DFT results

When BiAuTe₂ (space group No. 166) is calculated with r²SCAN+rVV10, the Bi 6s electron count per atom (filled states) is 2.0, the centre of gravity of the occupied Bi 6s states with respect to the top of the valence band is -10.49 eV, the Bi 6p electron count per atom (filled states) is 2.5, the Au 5d electron count per atom (filled states) is 9.8, the centre of gravity of the occupied Au 5d states with respect to the top of the valence band is -2.81 eV and the Te 5s electron count per atom (filled states) is 1.8. When Fe(BC₄N₄)₂·2H₂O (space group No. 122) is calculated with r²SCAN+rVV10, the Fe 3d electron count per atom (filled states) is 6.1, the centre of gravity of the occupied Fe 3d states with respect to the top of the valence band is -3.21 eV, the B 2p electron count per atom (filled states) is 2.3, the centre of gravity of the occupied B 2p states with respect to the top of the valence band is -8.76 eV, the C 2p electron count per atom (filled states) is 2.3 and the centre of gravity of the occupied C 2p states with respect to the top of the valence band is -5.68 eV.